Compound & Space group & System & Method & Remark & Result \\
\hline
cubic ZnRu7Si8 & Fd-3m & dopants on mutually distant sites & DFT (r2SCAN) & - & shortest Zn···Zn pair distance d_min 5.067 angstrom \\
cubic ScNbCo4 & F-43m & neutral Nb-on-Sc antisite defect, periodic cell with 24 atoms & vdW-DF-cx & - & density of states N(E) averaged over approximately E_F ± 0.4 eV 1.407 states/eV per atom; electron spin polarization in an energy window around E_F -1.76 %; net spin magnetisation per cell 0.761 Bohr magnetons; highest spin magnetic moment among all atomic sites 0.073 Bohr magnetons \\
(100)-oriented tetragonal K2MnI5 surface & I4mm & 12.5 Å thick layer & hybrid DFT (HSE06) & - & VBM depth below vacuum 6.5 eV \\
hexagonal Y2CS & P63/mmc & - & hybrid DFT (HSE06) & - & formation energy per atom -1.5 eV/atom \\
hexagonal CsZnAs & P63/mmc & neutral Zn-on-As antisite defect, relative to the pure elements, supercell of 24 atoms & SevenNet-l3i5 (machine-learned potential) & - & formation enthalpy 1.6 eV \\
orthorhombic CuCd2GaSe4 & Pmn21 & - & hybrid DFT (HSE06) & - & calculated electronic band gap 1.4 eV \\
La4HfAs5 & I4 & (100) surface, 9.4 Å film & DFT (PBEsol) & - & workfunction 3.2 eV \\
rhombohedral perovskite LaCuO3 & - & Nb replacing Cu, 1 of 8 replaced & hybrid DFT (HSE06) & doubtful: a missing or small moment may come from starting with too little spin, or none & ΔE_sub -10.8 eV \\
Co3RhTe4Br4 & R3m & - & r2SCAN+rVV10 & - & shear modulus (VRH average) 18.60 GPa; Hill-averaged Young's modulus 47.24 GPa; stiffness matrix element C11 110.8 GPa; stiffness matrix element C12 37.21 GPa; stiffness matrix element C13 11.72 GPa; stiffness matrix element C33 31.49 GPa \\
(10-11)-oriented trigonal CaMg2P2O8 surface & P-3 & 11.5 Å thick layer & DFT (r2SCAN) & - & VBM depth below vacuum 6.9 eV \\
(10-11)-oriented rhombohedral ZrTa2Ir2Ga2 surface & R-3m & 11.1 Å thick layer & DFT (r2SCAN) & - & workfunction 4.6 eV \\
Li6UO6 & R-3m & (10-11) surface, 5.2 Å film & HSEsol & - & VBM depth below vacuum 5.7 eV \\
(10-10)-oriented hexagonal SrPd2In surface & P63/mmc & 7.9 Å thick layer & PET-OMat-S (machine-learned potential) & - & specific surface energy 0.9 J/m2 \\
C15 NbCo2 & Fd-3m & Mg substituting for Co, 1 in 16 & optB88-vdW & - & density of states N(E) averaged over approximately E_F ± 0.4 eV 1.484 states/eV per atom \\
monoclinic ZrVO4F & C2/m & Hf replacing vanadium, 1 of 4 replaced & hybrid DFT (HSE06) & - & calculated widest DOS gap near the Fermi level E_F 2.499 eV; calculated ε(lowest unoccupied) − ε(highest occupied) 2.499 eV; net spin magnetisation per cell 1 Bohr magnetons; highest spin magnetic moment among all atomic sites 0.459 Bohr magnetons \\
NaLiH2S2 & C2 & As substituting for S, 1 in 8 & PBEsol+D3(BJ) & doubtful: it includes the strain energy of another functional's geometry & ΔE_sub 3.2 eV \\